Computed values

A (100) slab of Zr$_{4}$Ru$_{7}$Si$_{2}$Sb$_{2}$ [Cmm2] was studied in DFT (PBEsol), where its surface energy σ equals 1.83 J m-2.

The (10-11) surface of Ge2TeSe [P63mc] was studied in r2SCAN meta-GGA, where its surface energy σ equals 0.27 J m-2.

Within r2SCAN+rVV10, a (110) slab of LaI$_{2}$Cl [I4/m] is found to have a surface energy σ of 0.13 J m-2.

The (0001) surface of Ta9In3N4 [P63/mcm] was studied in r2SCAN meta-GGA, where its surface energy σ equals 0.77 J m-2.

The (001) surface of Y6Hf12Ga4N9 [C2/m] was studied in r2SCAN meta-GGA, where its surface energy σ equals 1.24 J m-2.

Within r2SCAN+rVV10, a (010) slab of BiNb$_{2}$S$_{4}$ (bismuth niobium sulfide) [Imm2] is found to have a surface energy σ of 0.50 J m-2.

Within r2SCAN meta-GGA, the (001) surface of Ga9Ge2BiAs6 [C2] is found to have a surface energy σ of 0.69 J m-2.

A (221) slab of Sr$_{3}$B$_{2}$N$_{4}$ [Pm$\bar{3}$m] was studied in r2SCAN meta-GGA (remark: may be polar), where its surface energy σ equals 1.10 J m-2.

A (0001) slab of TiAl$_{4}$C$_{4}$ (titanium aluminum carbide) [P$\bar{3}$m1] was studied in r2SCAN meta-GGA, where its surface energy σ equals 1.13 J m-2.

Within r2SCAN meta-GGA, a (130) slab of Na$_{12}$Nb$_{4}$O$_{15}$(O$_{2}$) [Cm] is found to have a surface energy σ of 0.75 J m-2.

A (0001) slab of TaTeSe [P$\bar{3}$m1] was studied in DFT (PBEsol), where its surface energy σ equals 0.04 J m-2.

A (001) slab of H$_{3}$P$_{5}$O$_{9}$ [P$\bar{1}$] was studied in r2SCAN meta-GGA, where its surface energy σ equals 0.01 J m-2.

A (110) slab of Sr$_{16}$Bi$_{7}$PdSc$_{7}$HfO$_{48}$ [P$\bar{1}$] was studied in r2SCAN meta-GGA, where its surface energy σ equals 1.18 J m-2.

Within r2SCAN meta-GGA, a (201) slab of DyCoSi (dysprosium cobalt silicide) [Pnma] is found to have a surface energy σ of 1.60 J m-2.

A (01$\bar{1}$3) slab of silver monoiodide [P$\bar{3}$m1] was studied in r2SCAN+rVV10, where its surface energy σ equals 0.21 J m-2.

A (111) slab of Ho$_{4}$GaSbS$_{9}$ [Aea2] was studied in r2SCAN meta-GGA, where its surface energy σ equals 0.66 J m-2.

Within r2SCAN meta-GGA, the (001) surface of Ta4BeSi3As4 [Amm2] is found to have a surface energy σ of 0.87 J m-2.

Within r2SCAN meta-GGA, the (01-11) surface of Mg3HfSn4I18 [P3] is found to have a surface energy σ of 0.11 J m-2.

A (11$\bar{2}$0) slab of Sc$_{3}$WRu$_{4}$ intermetallic [R$\bar{3}$m] was studied in r2SCAN meta-GGA, where its surface energy σ equals 2.39 J m-2.

Within r2SCAN meta-GGA, a (001) slab of Yb$_{4}$ZrN$_{4}$ (ytterbium zirconium nitride) [C2/m] is found to have a surface energy σ of 0.94 J m-2.

Within r2SCAN meta-GGA, the (110) surface of Ag20Bi3RhF32 [I-42m] is found to have a surface energy σ of 0.34 J m-2.

The (010) surface of MoGaAl [Cmcm] was studied in r2SCAN meta-GGA, where its surface energy σ equals 1.35 J m-2.

Within r2SCAN meta-GGA, a (10$\bar{1}$) slab of manganese aluminum [P$\bar{1}$] is found to have a surface energy σ of 1.89 J m-2.

The (110) surface of Sc2AgGa [Fm-3m] was studied in r2SCAN meta-GGA, where its surface energy σ equals 1.33 J m-2.